Computed values

r²SCAN+rVV10 gives a surface Ru atom (bonded to H and 9 Ru, and to B of the adsorbate; 1.2 Å below the adsorbate-free surface's top heavy atom) beside intact adsorbed B2H6 on Ru(0001)-(2×2) with 0.25 ML of O in hcp sites (coverage 0.99 per nm²) (remark: at best metastable, as a reacted form is lower) a r(Ru-H) of 1.77 Å, a shortest Ru–Ru bond of 2.59 Å, a Ru-Ru bond length (max) of 2.72 Å and a Ru–B bond length to the adsorbate of 2.60 Å.